Calculated properties

At the r²SCAN level, Heusler Rh2MnSn (Fm-3m, No. 225) shows a principal plasma energy ratio ħω_p,mid/ħω_p,max of 1, a solar-weighted absorptance of a planar surface of 49 %, a luminous transmittance in daylight (10 nm film) of 31 %, a localized surface plasmon resonance quality factor −ε_1/ε_2 at 532 nm of 0.00, a 532 nm reflectivity of 44 % and a reflectance difference between polarizations at 532 nm of 0 points.